First-principles data

At the PBEsol on HSE06 geometries level, hafnium on the germanium site in hexagonal germanium dioxide (q = +1, S = 1/2, approximately C1 symmetry) shows a sum of Ge atomic spin populations of -0.02 electrons, a sum of Hf atomic spin populations of -0.02 electrons and a sum of O atomic spin populations of 1.03 electrons.